DFT results

ordered Rb0.5Na0.25Li0.25CaI3 (C2/m) / r2SCAN+rVV10 / volume: 42.6 Å³ per atom
Hf2Zr6C7 (Fm-3m) / DFT (r2SCAN) / energy of formation: -0.98 eV per atom
Pb15Zr16O45(TeO3) (P1) / DFT (r2SCAN) / bulk modulus: 94 GPa
O14Te12Th13 (P4/nmm) / r2SCAN+rVV10 / density: 9.57 g/cm³ / energy above competing phases: 5 meV/atom / cohesive energy: 6.94 eV/atom
C5Si4V (I-4), (211) surface plane / DFT (r2SCAN) / surface energy: 2.59 J/m²
Al2KPSe2 (P-4m2) / DFT (r2SCAN) / energy of formation: -1.10 eV per atom
Be3Ni (Immm) / DFT (r2SCAN) / shear modulus: 104 GPa / Young's modulus: 257 GPa
TiWB3 (Cmcm) / DFT (r2SCAN) / density: 9.51 g/cm³ / energy above competing phases: 2 meV/atom / cohesive energy: 7.05 eV/atom / states at Fermi level: 0.25 per eV per atom
Ba3K2Na4O6 (P-3m1) / r2SCAN+rVV10 / shear modulus: 28 GPa / Young's modulus: 70 GPa
FeNa2S3 (P21) / DFT (r2SCAN) / largest atomic moment: 2.98 μB / magnetisation: 0.00 T / lead of parallel spins over the best other order: -94.1 meV per magnetic atom
Ba6Bi5Cl30Tl (P-1) / HSEsol / net moment: 0.00 μB per atom
NaTaTe2 (P21/m), (001) surface plane / r2SCAN+rVV10 / surface energy: 0.51 J/m²